First-principles data

an O vacancy with added 2 H near the interface of SiO2 on the polar faces of 4H-SiC (model 3) (depth 0.8 Å in a-SiO2 from interface 1, on Si-face 4H-SiC (0001)) was studied in TASK (remark: one site in one model; one charge is only metastable; the same calculation in HSE06 missed its lab check), where its +1/0 CTL referenced to the 4H-SiC VBM equals -0.24 eV and its 0/-1 CTL referenced to the 4H-SiC VBM equals 3.27 eV.